crystal; system; theory; remark; result
organosilicate glass (SiCOH) with 25% of the bridging O atoms replaced by CH2 (Si32C16O48H32 supercell); one HCl molecule; transition-state theory on r²SCAN on r²SCAN+rVV10 geometries; "not checked against measurements; the glass is a bond-switching model; may hold only below about 10^4 Pa; uncertain by an order of magnitude or more; a real film may be far more permeable; in some cells the top is approximate, as no saddle converged, or what the saddle joins is unconfirmed, or the barrier is only a lower bound for its path, or a lower path may be missing"; dilute-gas permeability at 25 °C (log10 of the value in mol/(m s Pa), median of 5 cells) -31.2
amorphous Al2O3; one Kr atom; transition-state theory on r²SCAN on r²SCAN+rVV10 geometries; "not checked against measurements; a learned potential made the glass; uncertain by an order of magnitude or more; a real film may be far more permeable; in some cells the gas only turns or shifts at the saddle, or one of the path's saddles is unconfirmed, so the barrier may be too low, or a lower path may be missing, or the top is approximate, as no saddle converged"; "dilute-gas permeability at 25 °C (log10 of the value in mol/(m s Pa), median of 5 cells) -129.6; dilute-gas permeability at 200 °C (log10 of the value in mol/(m s Pa), median of 5 cells) -87.0; dilute-gas permeability at 400 °C (log10 of the value in mol/(m s Pa), median of 5 cells) -65.3"
hydrogenated amorphous carbon (a-C:H) with 36% H (modelled as C96H54); one CO2 molecule, at one cell's bottleneck, centred 1.74 Å from the nearest atom of the undisturbed glass, closest contact C to H 1.78 Å; transition-state theory on r²SCAN+rVV10; "not checked against measurements; the glass is a bond-switching model; may hold only below about 10^4 Pa; for the intact gas, which may also react with the glass; uncertain by an order of magnitude or more; a real film may be far more permeable"; log10 of that cell's dilute-gas permeability in mol/(m s Pa) at 25 °C -52.9
phosphosilicate glass with one P to eight Si (modelled as Si32P4O74); one triplet O2 molecule; transition-state theory on r²SCAN on r²SCAN+rVV10 geometries; "not checked against measurements; the glass is a bond-switching model; the search can miss sites where the gas takes an electron or reacts; uncertain by an order of magnitude or more; a real film may be far more permeable"; "dilute-gas permeability at 25 °C (log10 of the value in mol/(m s Pa), median of 5 cells) -29.8; dilute-gas permeability at 200 °C (log10 of the value in mol/(m s Pa), median of 5 cells) -24.5; dilute-gas permeability at 400 °C (log10 of the value in mol/(m s Pa), median of 5 cells) -21.7; dilute-gas permeability at 900 °C (log10 of the value in mol/(m s Pa), median of 5 cells) -18.8"
hydrogenated amorphous silicon, with 10% H (modelled as H12Si108); one CO molecule, at one cell's bottleneck, in a ring of 16 Si atoms, centred 1.37 Å from the nearest atom of the undisturbed glass, closest contact C to H 1.89 Å; transition-state theory on r²SCAN+rVV10; "not checked against measurements; a learned potential made the glass; for the intact gas, which may also react with the glass; uncertain by an order of magnitude or more; a real film may be far more permeable"; "log10 of that cell's dilute-gas permeability in mol/(m s Pa) at 25 °C -41.9; log10 of that cell's dilute-gas permeability in mol/(m s Pa) at 200 °C -32.1; log10 of that cell's dilute-gas permeability in mol/(m s Pa) at 400 °C -27.1"
normal-density amorphous SiO2 generated by bond switching; one NH3 molecule; transition-state theory on rev-vdW-DF2 on r²SCAN+rVV10 geometries; "not checked against measurements; the glass is a bond-switching model; uncertain by an order of magnitude or more; a real film may be far more permeable; in some cells a lower path may be missing"; "dilute-gas permeability at 200 °C (log10 of the value in mol/(m s Pa), median of 5 cells) -21.4; dilute-gas permeability at 400 °C (log10 of the value in mol/(m s Pa), median of 5 cells) -19.9; dilute-gas permeability at 900 °C (log10 of the value in mol/(m s Pa), median of 5 cells) -18.1"
hydrogenated amorphous silicon carbonitride (a-SiCN:H, 39 at.% H, Si36N22C28H54 cell); one H2 molecule, at one cell's bottleneck, centred 2.03 Å from the nearest atom of the undisturbed glass, closest contact H to H 2.22 Å; transition-state theory on r²SCAN+rVV10; "not checked against measurements; the glass is a bond-switching model; uncertain by an order of magnitude or more; a real film may be far more permeable"; "log10 of that cell's dilute-gas permeability in mol/(m s Pa) at 25 °C -14.2; log10 of that cell's dilute-gas permeability in mol/(m s Pa) at 200 °C -13.5; log10 of that cell's dilute-gas permeability in mol/(m s Pa) at 400 °C -13.1"
amorphous fluorinated silicon oxide (SiOF) with 7 at.% fluorine (simulation cell Si36F8O68); one H2O molecule; transition-state theory on r²SCAN on r²SCAN+rVV10 geometries; "not checked against measurements; the glass is a bond-switching model; uncertain by an order of magnitude or more; a real film may be far more permeable; in some cells one of the path's saddles is unconfirmed, so the barrier may be too low"; "dilute-gas permeability at 200 °C (log10 of the value in mol/(m s Pa), median of 5 cells) -17.0; dilute-gas permeability at 400 °C (log10 of the value in mol/(m s Pa), median of 5 cells) -16.4; dilute-gas permeability at 900 °C (log10 of the value in mol/(m s Pa), median of 5 cells) -15.5"
sp²-bonded amorphous BN; one Kr atom, at one cell's bottleneck, in a ring of 8 B and 8 N atoms, centred 2.02 Å from the nearest atom of the undisturbed glass, closest contact Kr to B 2.48 Å; transition-state theory on r²SCAN+rVV10; "not checked against measurements; the glass is a bond-switching model; uncertain by an order of magnitude or more; a real film may be far more permeable"; "log10 of that cell's dilute-gas permeability in mol/(m s Pa) at 25 °C -60.6; log10 of that cell's dilute-gas permeability in mol/(m s Pa) at 200 °C -43.6; log10 of that cell's dilute-gas permeability in mol/(m s Pa) at 400 °C -34.9"
porous organosilicate glass (SiCOH) with a CH3:Si ratio of 2:3 (Si27C18O45H54 model); one triplet O2 molecule; transition-state theory on r²SCAN on r²SCAN+rVV10 geometries; "not checked against measurements; the glass is a bond-switching model; the search can miss sites where the gas takes an electron or reacts; may be far too high, as there is hardly a barrier; uncertain by an order of magnitude or more; a real film may be far more permeable; in some cells the top is approximate, as no saddle converged, or a lower path may be missing"; "dilute-gas permeability at 25 °C (log10 of the value in mol/(m s Pa), median of 5 cells) -12.8; dilute-gas permeability at 200 °C (log10 of the value in mol/(m s Pa), median of 5 cells) -12.7; dilute-gas permeability at 400 °C (log10 of the value in mol/(m s Pa), median of 5 cells) -12.6"
B- and P-doped silica glass with B:P:Si = 3:2:14 (simulated as Si28B6P4O75); one Ar atom; transition-state theory on PBE0-D3(BJ) on r²SCAN+rVV10 geometries; "not checked against measurements; the glass is a bond-switching model; uncertain by an order of magnitude or more; a real film may be far more permeable"; "dilute-gas permeability at 25 °C (log10 of the value in mol/(m s Pa), median of 5 cells) -33.2; dilute-gas permeability at 200 °C (log10 of the value in mol/(m s Pa), median of 5 cells) -26.1; dilute-gas permeability at 400 °C (log10 of the value in mol/(m s Pa), median of 5 cells) -22.5; dilute-gas permeability at 900 °C (log10 of the value in mol/(m s Pa), median of 5 cells) -18.8"
amorphous Al2SiO5; one H2O molecule; transition-state theory on rev-vdW-DF2 on r²SCAN+rVV10 geometries; "not checked against measurements; a learned potential made the glass; may hold only below about 10^-7 Pa; for the intact gas, which may also react with the glass; uncertain by an order of magnitude or more; a real film may be far more permeable; in some cells a lower path may be missing, or one of the path's saddles is unconfirmed, so the barrier may be too low"; dilute-gas permeability at 25 °C (log10 of the value in mol/(m s Pa), median of 5 cells) -33.9